rhombohedral Sn2Cu2Mg2Sr in R-3m, No. 166 | GGA-PBEsol | D(E) averaged from about 0.2 eV below to about 0.2 eV above EF: 0.236 states/eV per atom | shear modulus (VRH average): 35.53 GPa | polycrystalline Young's modulus (Hill): 84.14 GPa | elastic tensor component C11: 117.4 GPa | elastic tensor component C12: 24.10 GPa | elastic tensor component C13: 12.57 GPa